Simulation summary

compound	case	theory	remark	quadrupole coupling C_Q of ⁷¹Ga [MHz]	field-gradient asymmetry η
low-density amorphous InGaZnO$_4$ (5.53 g/cm³)	Ga atom (neighbours O at 1.85, 1.89, 1.91 and 2.03 Å; H at 1.69 Å; nearest metal In at 2.95 Å; 1.69 Å from the defect) at an O vacancy holding one H (charge -1; as H on metal; the missing O was bonded to 3 In and 1 Ga; nearest metals Ga at 2.0 Å, In at 2.2 Å, In at 2.3 Å, In at 2.7 Å and In at 3.0 Å)	LAK on r2SCAN geometries	such values missed their lab check; a learned potential made the glass; metals trap two of the electrons, and in HSE06 such forms are almost never as stable as charge +1	13.7	0.49